Calculations on Pt2Al3 (space group P-3m1, #164) (at 10 GPa) with GGA-PBE yield a density of states within about 0.2 eV of the Fermi level of 0.166 states/eV per atom.